[DFT (r2SCAN)] amorphous In45Ga36Sn19 oxide (remark: a learned potential made the glass): static dielectric constant = 14.5